Calculations on Li₃CoH₆(110) [C2/m, monoclinic] (spin-restricted) with DFT (r2SCAN) yield a surface energy γ of 0.43 J m⁻².

Calculations on Mn₄Co(011̄8) [R3̄m, rhombohedral] with DFT (r2SCAN) yield a surface energy γ of 1.90 J m⁻².

With r²SCAN+rVV10, we obtain for WMo2O7 [P21/c] a density ρ of 7.20 g cm⁻³, an energy above the lowest-energy combination of other phases of 22 meV per atom, a cohesive energy of 6.24 eV atom⁻¹ and an electronic DOS g(E_F) of 0.14 per eV per atom.

With r²SCAN+rVV10, we obtain for Au6Sb [R-3] (no spin) a density ρ of 16.96 g cm⁻³, a cohesive energy of 3.60 eV atom⁻¹ and an electronic DOS g(E_F) of 0.302 per eV per atom.

With DFT (r2SCAN), we obtain for CuScS₂ [P6₃/mmc, hexagonal] a formation enthalpy of -1.40 eV atom⁻¹.

With DFT (r2SCAN), we obtain for TaMoCo₄Zn₂ [P4/mmm, tetragonal] a magnetic moment of 0.00 μB per atom.

With DFT (r2SCAN), we obtain for TaCrMnC₂P [P6₃mc, hexagonal] a largest atomic magnetic moment of 2.46 μ_B, a magnetization of 0.82 T, an absolute spin polarisation at the Fermi level of 30 % and an energy of the lowest non-ferromagnetic order relative to the ferromagnetic state of 56.1 meV per magnetic atom.

Calculations on NiVTeS₃ [P3m1, trigonal] with r²SCAN+rVV10 yield a density ρ of 4.96 g cm⁻³, an energy above the lowest-energy combination of other phases of 122 meV per atom, a cohesive energy of 4.20 eV atom⁻¹ and an electronic DOS g(E_F) of 0.58 per eV per atom.